Simulation summary

[rVV10] WMoO6 in Pmc21: K0 = 65 GPa
[MACE-MPA-0 (machine-learned potential)] IrNiGe2 in Pmn21: K0 = 150 GPa
[PET-OMAD-S (machine-learned potential)] In4GaP5 in Imm2: K0 = 67 GPa
[DFT-PBEsol] MoCrC2 in P-3m1: K0 = 359 GPa
[DFT-r2SCAN] GeSnSi2O8 in P2/m: K0 = 271 GPa
[SevenNet-0 (machine-learned potential)] Cs3RbLi2In2Cl12 in R3m: K0 = 15 GPa
[DFT-r2SCAN] AlIn3N4 in P-43m: K0 = 156 GPa
[DFT-PBEsol] LuScGa2O6 in P-3m1: K0 = 192 GPa